DFT results

Task: estimate the MACE-MPA-0 (machine-learned potential) result for V4W5 [C2/m].
Answer: bulk modulus 291 GPa

Q: What does DFT (LDA) give for Pd2ZrO6 [P-31m, trigonal] (remark: doubtful: it includes the strain energy of another functional's geometry)?
A: The formation energy is -1.66 eV/atom.